| compound | case | theory | remark | result |
|---|---|---|---|---|
| amorphous ternary oxide containing gallium and zinc in a mole ratio of 1 to 2 | O atom (neighbours Zn at 1.97 Å (which has 4 O), Zn at 1.99 Å (4 O), Ga at 2.06 Å (5 O), Zn at 2.11 Å (5 O); 2.62 Å from the defect) at an O vacancy (charge +2; the missing O was bonded to 4 Zn; nearest metals Zn at 2.2 Å, Zn at 2.6 Å, Zn at 3.0 Å, Ga at 3.1 Å and Zn at 3.2 Å) | LAK with a full core hole on r2SCAN geometries | such values missed their lab check; a learned potential made the glass | O K-edge XANES onset shift (same atom, with defect minus without) -0.46 eV; shift of the intensity-weighted mean energy of the O K-edge absorption vs. the same atom with the defect absent -0.26 eV |
| amorphous InGaZnO₄ cooled from the melt at 270 K/ps | O atom (neighbours Ga at 1.86 Å (which has 4 O), Zn at 1.96 Å (5 O), In at 2.22 Å (6 O), In at 2.30 Å (5 O); 1.55 Å from the defect) at an O vacancy (charge +2; the missing O was bonded to 3 In and 1 Zn; nearest metals In at 1.8 Å, Zn at 2.2 Å, In at 2.4 Å, In at 2.6 Å and Zn at 3.3 Å) | LAK with a full core hole on r2SCAN geometries | such values missed their lab check; a learned potential made the glass; includes a lasting rearrangement of the glass | O K-edge XANES onset shift (same atom, with defect minus without) 0.36 eV; shift of the intensity-weighted mean energy of the O K-edge absorption vs. the same atom with the defect absent 0.18 eV |
| amorphous In-Ga-Zn oxide (In:Ga:Zn = 3:2:1) | O atom (of a hydroxyl; neighbours Ga at 1.85 Å (which has 4 O), Zn at 2.18 Å (5 O); H at 0.972 Å; 0.97 Å from the defect) at interstitial H (charge +1; as a hydroxyl; nearest metals Ga at 2.4 Å, Zn at 2.5 Å, Ga at 3.1 Å, In at 3.2 Å and Zn at 3.7 Å) | r2SCAN with a full core hole | such values missed their lab check; a learned potential made the glass | O K-edge XANES onset shift (same atom, with defect minus without) 2.00 eV; shift of the intensity-weighted mean energy of the O K-edge absorption vs. the same atom with the defect absent 0.73 eV |
| In-Ga-Zn oxide (amorphous, 5:1:3 metal atomic ratio) | O atom (neighbours Zn at 1.90 Å (which has 4 O), Zn at 2.01 Å (4 O), Zn at 2.03 Å (4 O), In at 2.29 Å (5 O); 3.36 Å from the defect) at an O vacancy (charge +2; the missing O was bonded to 2 In and 2 Zn; nearest metals In at 2.1 Å, Zn at 2.4 Å, In at 2.6 Å, Zn at 2.8 Å and Zn at 2.8 Å) | r2SCAN with half a core hole | such values missed their lab check; a learned potential made the glass; includes a lasting rearrangement of the glass | O K-edge XANES onset shift (same atom, with defect minus without) -0.26 eV; shift of the intensity-weighted mean energy of the O K-edge absorption vs. the same atom with the defect absent 0.06 eV |
| amorphous In-Ga oxide (In:Ga = 2:1) | O atom (neighbours Ga at 1.97 Å (which has 6 O), In at 2.06 Å (5 O), In at 2.22 Å (6 O), Ga at 2.30 Å (5 O); 2.05 Å from the defect) at an O vacancy (charge +2; the missing O was bonded to 2 In and 1 Ga; nearest metals In at 2.2 Å, In at 2.2 Å, Ga at 2.9 Å, In at 3.1 Å and Ga at 3.2 Å) | r2SCAN with half a core hole | such values missed their lab check; a learned potential made the glass | O K-edge XANES onset shift (same atom, with defect minus without) -0.91 eV; shift of the intensity-weighted mean energy of the O K-edge absorption vs. the same atom with the defect absent -0.61 eV |
| amorphous ternary oxide containing indium and gallium in a mole ratio of 1 to 5 | O atom (of a hydroxyl; neighbours Ga at 1.88 Å (which has 4 O), Ga at 1.89 Å (5 O); H at 1.043 Å; 1.04 Å from the defect) at interstitial H (charge +1; as a hydroxyl; nearest metals Ga at 2.3 Å, Ga at 2.6 Å, Ga at 2.8 Å, Ga at 2.8 Å and Ga at 2.8 Å) | r2SCAN with a full core hole | such values missed their lab check; a learned potential made the glass | O K-edge XANES onset shift (same atom, with defect minus without) 1.98 eV; shift of the intensity-weighted mean energy of the O K-edge absorption vs. the same atom with the defect absent 1.17 eV |
| amorphous ternary oxide containing gallium and zinc in a mole ratio of 1 to 5 | O atom (of those within 4 Å) whose 1s level changes most at an O vacancy (charge +2) | r2SCAN with half a core hole | such values missed their lab check; a learned potential made the glass; some sites include a lasting rearrangement of the glass | maximum signed shift among 29 sites of the O K-edge NEXAFS onset from that of the same atom in the defect-free cell 0.36 eV; 1σ spread in the O K-edge onset shift across 29 sites 0.34 eV; average defect-induced shift in the oxygen K-edge absorption onset over the 5 sites with 1 Ga and 2 Zn bonded neighbours, each referenced to the same atom without the defect -0.33 eV; average defect-induced shift in the oxygen K-edge absorption onset over the 12 sites with 1 Ga and 3 Zn bonded neighbours, each referenced to the same atom without the defect -0.29 eV; site-matched ΔE_0 of the O K edge onset relative to the pristine host, averaged over 3 sites bonded to 3 Zn -0.43 eV; site-matched ΔE_0 of the O K edge onset relative to the pristine host, averaged over 7 sites bonded to 4 Zn -0.05 eV |
| amorphous In-Ga-Zn oxide (In:Ga:Zn = 2:1:1) | O atom (neighbours Ga at 1.83 Å (which has 4 O), Zn at 2.04 Å (4 O), In at 2.13 Å (5 O), Zn at 2.32 Å (4 O); 2.01 Å from the defect) at an O vacancy (charge +2; the missing O was bonded to 1 In, 1 Ga and 2 Zn; nearest metals Zn at 1.9 Å, In at 2.4 Å, Zn at 2.8 Å, Ga at 2.8 Å and Ga at 3.6 Å) | r2SCAN with a full core hole | such values missed their lab check; a learned potential made the glass; includes a lasting rearrangement of the glass | O K-edge XANES onset shift (same atom, with defect minus without) 0.59 eV; shift of the intensity-weighted mean energy of the O K-edge absorption vs. the same atom with the defect absent -0.40 eV |
| amorphous In-Zn oxide (In:Zn = 5:1) | O atom (of a hydroxyl; neighbours In at 2.24 Å (which has 6 O), In at 2.37 Å (6 O), In at 2.46 Å (6 O); H at 0.971 Å; 0.97 Å from the defect) at interstitial H (charge +1; as a hydroxyl; nearest metals In at 2.7 Å, Zn at 2.7 Å, In at 2.8 Å, In at 2.9 Å and In at 3.2 Å) | r2SCAN with half a core hole | such values missed their lab check; a learned potential made the glass; includes a lasting rearrangement of the glass | O K-edge XANES onset shift (same atom, with defect minus without) 1.76 eV; shift of the intensity-weighted mean energy of the O K-edge absorption vs. the same atom with the defect absent 1.35 eV |
| In-Ga-Zn oxide (amorphous, 2:1:3 metal atomic ratio) | O atom (of a hydroxyl; neighbours Ga at 1.98 Å (which has 4 O), Zn at 2.25 Å (5 O), In at 2.29 Å (6 O); H at 0.975 Å; 0.97 Å from the defect) at interstitial H (charge +1; as a hydroxyl; nearest metals Ga at 2.4 Å, Zn at 2.6 Å, Zn at 2.7 Å, In at 2.7 Å and Ga at 3.0 Å) | r2SCAN with half a core hole | such values missed their lab check; a learned potential made the glass | O K-edge XANES onset shift (same atom, with defect minus without) 1.81 eV; shift of the intensity-weighted mean energy of the O K-edge absorption vs. the same atom with the defect absent 0.97 eV |
| amorphous ternary oxide containing indium and gallium in a mole ratio of 1 to 2 | O atom (of a hydroxyl; neighbours Ga at 2.09 Å (which has 5 O), In at 2.23 Å (5 O), In at 2.35 Å (6 O); H at 1.007 Å; 1.01 Å from the defect) at interstitial H (charge +1; as a hydroxyl; nearest metals Ga at 2.3 Å, In at 2.4 Å, In at 2.6 Å, Ga at 2.7 Å and In at 2.9 Å) | r2SCAN with half a core hole | such values missed their lab check; a learned potential made the glass | O K-edge XANES onset shift (same atom, with defect minus without) 1.83 eV; shift of the intensity-weighted mean energy of the O K-edge absorption vs. the same atom with the defect absent 1.66 eV |
| amorphous ternary oxide containing gallium and zinc in a mole ratio of 5 to 1 | O atom (neighbours Ga at 1.94 Å (which has 3 O), Zn at 2.01 Å (4 O), Ga at 2.03 Å (4 O), Ga at 2.05 Å (5 O); 2.3 Å from the defect) at an O vacancy (charge 0; the missing O was bonded to 3 Ga; nearest metals Ga at 1.5 Å, Ga at 1.6 Å, Ga at 2.1 Å, Ga at 3.6 Å and Ga at 3.7 Å) | LAK with a full core hole on r2SCAN geometries | such values missed their lab check; a learned potential made the glass | O K-edge XANES onset shift (same atom, with defect minus without) -0.53 eV; shift of the intensity-weighted mean energy of the O K-edge absorption vs. the same atom with the defect absent -0.23 eV |
| amorphous ternary oxide containing indium and zinc in a mole ratio of 2 to 1 | O atom (of a hydroxyl; neighbours Zn at 2.12 Å (which has 4 O), In at 2.13 Å (5 O), In at 2.25 Å (6 O); H at 1.023 Å; 1.02 Å from the defect) at interstitial H (charge +1; as a hydroxyl; nearest metals In at 2.6 Å, In at 2.7 Å, In at 2.7 Å, Zn at 2.8 Å and In at 2.9 Å) | r2SCAN with half a core hole | such values missed their lab check; a learned potential made the glass; includes a lasting rearrangement of the glass | O K-edge XANES onset shift (same atom, with defect minus without) 1.44 eV; shift of the intensity-weighted mean energy of the O K-edge absorption vs. the same atom with the defect absent 1.49 eV |
| In-Ga-Zn oxide (amorphous, 1:2:1 metal atomic ratio) | O atom (neighbours Ga at 1.95 Å (which has 4 O), Ga at 1.95 Å (4 O), In at 2.25 Å (5 O), Zn at 2.32 Å (4 O); 1.58 Å from the defect) at an O vacancy (charge +2; the missing O was bonded to 1 In, 1 Ga and 1 Zn; nearest metals Ga at 1.9 Å, Zn at 2.1 Å, In at 3.0 Å, In at 3.1 Å and In at 3.4 Å) | r2SCAN with a full core hole | such values missed their lab check; a learned potential made the glass; the structure isn't a minimum in HSE06; includes a lasting rearrangement of the glass | O K-edge XANES onset shift (same atom, with defect minus without) 0.32 eV; shift of the intensity-weighted mean energy of the O K-edge absorption vs. the same atom with the defect absent -0.42 eV |
| In-Ga-Zn oxide (amorphous, 10:1:1 metal atomic ratio) | hydroxyl's O at interstitial H (charge +1) | LAK with a full core hole on r2SCAN geometries | such values missed their lab check; a learned potential made the glass; some sites aren't minima in HSE06; some sites include a lasting rearrangement of the glass | site-matched ΔE_0 of the O K edge onset relative to the pristine host, averaged over 6 sites bonded to 2 In 1.97 eV; average defect-induced shift in the oxygen K-edge absorption onset over the 7 sites with 2 In and 1 Zn bonded neighbours, each referenced to the same atom without the defect 2.20 eV; site-matched ΔE_0 of the O K edge onset relative to the pristine host, averaged over 13 sites bonded to 3 In 2.05 eV; site-averaged oxygen K-edge X-ray absorption centroid shift (28 sites, each referenced to the same atom without the defect) 1.02 eV; ΔE_centroid (O K-edge XAS, same atom with defect minus without, min over 28 sites) 0.63 eV; shift in the center of gravity of the O K-edge absorption spectrum relative to the same atom in the defect-free structure, highest value among 28 sites 1.61 eV |
| amorphous Ga-Zn oxide (Ga:Zn = 1:1) | O atom (of a hydroxyl; neighbours Ga at 1.87 Å (which has 4 O), Zn at 2.00 Å (4 O); H at 0.966 Å; 0.97 Å from the defect) at interstitial H (charge +1; as a hydroxyl; nearest metals Ga at 2.4 Å, Zn at 2.6 Å, Ga at 3.2 Å, Zn at 3.4 Å and Zn at 3.6 Å) | r2SCAN with a full core hole | such values missed their lab check; a learned potential made the glass; includes a lasting rearrangement of the glass | O K-edge XANES onset shift (same atom, with defect minus without) 1.68 eV; shift of the intensity-weighted mean energy of the O K-edge absorption vs. the same atom with the defect absent 0.90 eV |
| amorphous ternary oxide containing indium and zinc in a mole ratio of 1 to 5 | O atom (neighbours Zn at 1.94 Å (which has 4 O), Zn at 1.99 Å (4 O), Zn at 2.10 Å (5 O), In at 2.15 Å (6 O); 3.1 Å from the defect) at an O vacancy (charge +2; the missing O was bonded to 4 Zn; nearest metals Zn at 2.2 Å, Zn at 2.2 Å, Zn at 2.3 Å, Zn at 2.6 Å and In at 2.9 Å) | LAK with a full core hole on r2SCAN geometries | such values missed their lab check; a learned potential made the glass | O K-edge XANES onset shift (same atom, with defect minus without) -0.27 eV; shift of the intensity-weighted mean energy of the O K-edge absorption vs. the same atom with the defect absent -0.01 eV |
| amorphous ternary oxide containing indium and zinc in a mole ratio of 1 to 2 | O atom (neighbours In at 2.05 Å (which has 4 O), In at 2.15 Å (5 O), In at 2.27 Å (5 O); 2.35 Å from the defect) at an O vacancy (charge +2; the missing O was bonded to 2 In and 2 Zn; nearest metals Zn at 2.2 Å, In at 2.5 Å, Zn at 2.6 Å, In at 2.6 Å and Zn at 3.3 Å) | LAK with a full core hole on r2SCAN geometries | such values missed their lab check; a learned potential made the glass | O K-edge XANES onset shift (same atom, with defect minus without) -0.15 eV; shift of the intensity-weighted mean energy of the O K-edge absorption vs. the same atom with the defect absent -0.70 eV |
| In-Ga-Zn oxide (amorphous, 2:3:1 metal atomic ratio) | O atom (neighbours Ga at 1.92 Å (which has 4 O), Ga at 1.93 Å (4 O), Zn at 2.22 Å (4 O), Zn at 2.25 Å (4 O); 1.72 Å from the defect) at an O vacancy (charge +2; the missing O was bonded to 2 Ga and 1 Zn; nearest metals Ga at 2.0 Å, Zn at 2.1 Å, Zn at 2.7 Å, Ga at 3.2 Å and Ga at 3.2 Å) | LAK with a full core hole on r2SCAN geometries | such values missed their lab check; a learned potential made the glass; includes a lasting rearrangement of the glass | O K-edge XANES onset shift (same atom, with defect minus without) 0.37 eV; shift of the intensity-weighted mean energy of the O K-edge absorption vs. the same atom with the defect absent -0.20 eV |
| amorphous In-Ga-Zn oxide (In:Ga:Zn = 2:1:2) | O atom (neighbours Ga at 1.86 Å (which has 4 O), Zn at 2.00 Å (4 O), In at 2.19 Å (5 O), In at 2.57 Å (4 O); 2.23 Å from the defect) at an O vacancy (charge 0; the missing O was bonded to 2 In and 1 Ga; nearest metals In at 1.5 Å, In at 2.0 Å, Ga at 2.1 Å, Ga at 3.2 Å and Zn at 3.4 Å) | r2SCAN with half a core hole | such values missed their lab check; a learned potential made the glass | O K-edge XANES onset shift (same atom, with defect minus without) 0.19 eV; shift of the intensity-weighted mean energy of the O K-edge absorption vs. the same atom with the defect absent -0.26 eV |
| amorphous Ga-Zn oxide (Ga:Zn = 2:1) | O atom (of a hydroxyl; neighbours Zn at 2.03 Å (which has 4 O), Ga at 2.09 Å (5 O), Zn at 2.09 Å (4 O); H at 0.973 Å; 0.97 Å from the defect) at interstitial H (charge +1; as a hydroxyl; nearest metals Ga at 2.3 Å, Zn at 2.5 Å, Zn at 2.5 Å, Ga at 2.9 Å and Ga at 3.1 Å) | r2SCAN with half a core hole | such values missed their lab check; a learned potential made the glass | O K-edge XANES onset shift (same atom, with defect minus without) 2.12 eV; shift of the intensity-weighted mean energy of the O K-edge absorption vs. the same atom with the defect absent 1.02 eV |
| In-Ga-Zn oxide (amorphous, 1:3:2 metal atomic ratio) | O atom (neighbours Ga at 1.82 Å (which has 4 O), Zn at 1.90 Å (4 O), In at 2.18 Å (5 O); 3.05 Å from the defect) at an O vacancy (charge 0; the missing O was bonded to 2 Ga and 1 Zn; nearest metals Ga at 1.7 Å, Ga at 1.7 Å, Zn at 2.8 Å, Ga at 3.2 Å and Ga at 3.3 Å) | r2SCAN with a full core hole | such values missed their lab check; a learned potential made the glass | O K-edge XANES onset shift (same atom, with defect minus without) -0.14 eV; shift of the intensity-weighted mean energy of the O K-edge absorption vs. the same atom with the defect absent 0.03 eV |
| amorphous In-Ga-Zn oxide (In:Ga:Zn = 1:4:1) | O atom (of a hydroxyl; neighbours Ga at 1.90 Å (which has 4 O), Ga at 2.05 Å (5 O); H at 0.984 Å; 0.98 Å from the defect) at interstitial H (charge +1; as a hydroxyl; nearest metals Ga at 2.4 Å, Ga at 2.4 Å, Ga at 2.8 Å, Zn at 3.0 Å and Ga at 3.1 Å) | LAK with a full core hole on r2SCAN geometries | such values missed their lab check; a learned potential made the glass | O K-edge XANES onset shift (same atom, with defect minus without) 1.85 eV; shift of the intensity-weighted mean energy of the O K-edge absorption vs. the same atom with the defect absent 0.55 eV |
| In-Ga-Zn oxide (amorphous, 3:1:2 metal atomic ratio) | O atom (neighbours Ga at 1.89 Å (which has 4 O), Zn at 1.95 Å (4 O), Ga at 1.95 Å (5 O); 2.87 Å from the defect) at an O vacancy (charge +2; the missing O was bonded to 1 In, 1 Ga and 2 Zn; nearest metals Zn at 2.6 Å, Zn at 2.9 Å, Ga at 3.1 Å, In at 3.1 Å and In at 3.4 Å) | LAK with a full core hole on r2SCAN geometries | such values missed their lab check; a learned potential made the glass; includes a lasting rearrangement of the glass | O K-edge XANES onset shift (same atom, with defect minus without) -0.35 eV; shift of the intensity-weighted mean energy of the O K-edge absorption vs. the same atom with the defect absent 0.20 eV |